Formula; Symmetry; Case; Functional; Remark; Surface energy [J/m²]; experiment
zinc germanium nitride; No. 156; (11-20)-oriented surface, 9.6 Å film; DFT-PBE; -; 1.0; -
Ni3Sn4; No. 12; (001)-oriented surface, 5.0 Å film; DFT-PBEsol; -; 1.0; -
ZrGa3; No. 139; (100)-oriented surface, 7.7 Å film; DFT-PBE; doubtful: the cell isn't fully relaxed; 1.5; -
L10 AuCu; -; (110)-oriented surface, 8.0 Å film; PET-MAD-S 1.6 (machine-learned potential); -; 1.3; -
rock-salt HfN; Fm-3m; (001) surface, 9.0 Å film; DFT-PBE; doubtful: it includes the strain energy of another functional's geometry; 1.6; -
zinc-blende indium antimonide; No. 216; (110)-oriented surface, 9.2 Å film; WC; doubtful: it includes the strain energy of another functional's geometry; 0.5; -
Sr2TiSnO6; I4/m; (100) surface, 5.6 Å film; DFT-PBEsol; doubtful: it includes the strain energy of another functional's geometry; 1.1; -
ordered InP0.8As0.2; No. 44; (100)-oriented surface, 4.2 Å film; RPBE; doubtful: it includes the strain energy of another functional's geometry; 0.4; -
rock-salt AlAs; Fm-3m; (110) surface, 13.0 Å film; PET-OMAD-S (machine-learned potential); -; 0.9; -
cadmium oxide; No. 225; (110)-oriented surface, 8.3 Å film; BLYP; doubtful: it includes the strain energy of another functional's geometry; 0.9; CdO (Fm-3m): mean surface energy 0.5 J/m² (rough surface enthalpy from heat of dissolution of powder, heat of solution calorimetry)
ordered Ga0.8Al0.2P0.4As0.6; No. 160; (11-20)-oriented surface, 7.8 Å film; PET-OMat-S (machine-learned potential); -; 0.6; -
monoclinic LaTaO4; P21/c; (001) surface, 11.4 Å film; PET-OMat-S (machine-learned potential); -; 0.8; -
half-Heusler LuPtBi; F-43m; (110) surface, 7.1 Å film; optB88-vdW; doubtful: it includes the strain energy of another functional's geometry; 1.1; -
In3PAsSb; No. 8; (010)-oriented surface, 4.4 Å film; DFT-PBEsol; -; 0.4; -
tantalum pentoxide; No. 65; (110)-oriented surface, 7.4 Å film; MACE-MPA-0 (machine-learned potential); -; 0.6; -
ordered Hf0.5Ti0.5; No. 5; (100)-oriented surface, 10.5 Å film; PET-OMat-S (machine-learned potential); -; 1.8; -